First-principles data

Task: estimate the r2SCAN+rVV10 result for OsOBrCl in Imm2, orthorhombic.
Answer: nearest-neighbour bond length d(Os–O) 1.85 Å, nearest-neighbour bond length d(Os–Cl) 2.42 Å and nearest-neighbour bond length d(Os–Br) 2.51 Å

Task: estimate the r2SCAN+rVV10 result for TaMo₄Se₁₀ in P1, triclinic.
Answer: nearest-neighbour bond length d(Mo–Se) 2.52 Å and nearest-neighbour bond length d(Ta–Se) 2.56 Å

Q: What does r2SCAN+rVV10 give for AlS (aluminum monosulfide) in R-3m, rhombohedral?
A: The nearest-neighbour bond length d(Al–S) is 2.31 Å.

Q: What does r²SCAN give for 3C-silicon carbide?
A: The nearest-neighbour bond length d(Si–C) is 1.89 Å.

Task: estimate the r²SCAN result for La4Ni3O10 in Cmce.
Answer: nearest-neighbour bond length d(Ni–O) 1.91 Å and nearest-neighbour bond length d(La–O) 2.39 Å

Q: What does r²SCAN give for BiNi9TeS8 in P4/mmm?
A: The nearest-neighbour bond length d(Ni–S) is 2.25 Å, the nearest-neighbour bond length d(Ni–Te) is 2.70 Å and the nearest-neighbour bond length d(Bi–Ni) is 2.71 Å.

Task: estimate the r2SCAN+rVV10 result for SnGe₆Se₈ in R-3, rhombohedral.
Answer: nearest-neighbour bond length d(Ge–Se) 2.52 Å and nearest-neighbour bond length d(Sn–Se) 2.72 Å

Q: What does r2SCAN+rVV10 give for RbTlInCl₃ in C2/m, monoclinic?
A: The nearest-neighbour bond length d(In–Cl) is 2.73 Å, the nearest-neighbour bond length d(Tl–Cl) is 2.87 Å and the nearest-neighbour bond length d(Rb–Cl) is 3.21 Å.

Q: What does r²SCAN give for MnU2N3 in Immm?
A: The nearest-neighbour bond length d(Mn–N) is 1.90 Å and the nearest-neighbour bond length d(U–N) is 2.28 Å.

Q: What does r²SCAN give for AlCrTaO₆ in P4₂nm, tetragonal?
A: The nearest-neighbour bond length d(Al–O) is 1.90 Å, the nearest-neighbour bond length d(Cr–O) is 1.90 Å and the nearest-neighbour bond length d(Ta–O) is 1.95 Å.

Task: estimate the r2SCAN+rVV10 result for CuIn₃As₂Se₂ in P-4m2, tetragonal.
Answer: nearest-neighbour bond length d(Cu–Se) 2.43 Å and nearest-neighbour bond length d(In–As) 2.61 Å

Q: What does r²SCAN give for La₂CrN₄ in Pnma, orthorhombic?
A: The nearest-neighbour bond length d(Cr–N) is 1.71 Å and the nearest-neighbour bond length d(La–N) is 2.46 Å.